amorphous phase of In-Ga-Zn-O with 1:3:6 cation stoichiometry, Ga atom (bonded to 5 O; 3.43 Å from the defect) at interstitial H (charge +1; as a hydroxyl; nearest metals Zn at 2.4 Å, Zn at 2.4 Å, Zn at 2.5 Å, In at 2.8 Å and Ga at 2.8 Å) by r2SCAN meta-GGA (remark: such values missed their lab check; a learned potential made the glass; includes a lasting rearrangement of the glass) => NQCC C_Q for Ga-71 8.4 MHz, η (EFG) 0.88
hydroxyl-covered hexagonal La2O3(0001) bearing 10.0 OH groups per square nanometer, surface O atom (bonded to 2 La, and to Ta of the adsorbate; 0.1 Å above the adsorbate-free surface's top heavy atom) beside the adsorbed product of the step O-H* + Ta(NMe2)5 → O-Ta(NMe2)4* + HNMe2, adsorbed at an areal density of 0.83/nm² by r2SCAN on r2SCAN+rVV10 geometries (remark: one of several forms of this termination; the surface is metastable, as it has a lower form; the product may have lower forms; a little less sure, as it converged slowly) => Q_Bader of O (final state, incl. core-hole charge) -0.77 e